DFT results

At the DFT (r2SCAN) level, Mo diffusion along the coincidence interface of Ir(111) with Si-terminated 3C-SiC(111) (matched at 4:3 surface cells, rotated by 30°, SiC strained by 1.9% and 1.9%) (remark: this method missed its lab check; an idealized interface) shows a ΔE_sub of Mo relative to the most stable Mo state there of 0.00 eV and a relative stability of the Mo_Ir–V_Ir pair (energy above the most stable Mo state there) of 1.14 eV.